DFT results

At the LDA level, the neutral Al vacancy (VAl) (site 3 of 6) in Ir-Rh-Al compound Ir₃RhAl₆ (P3m1, #156) (30-atom cell, from the pure elements) (remark: doubtful: it includes the strain energy of another functional's geometry) shows a formation energy of 3.73 eV.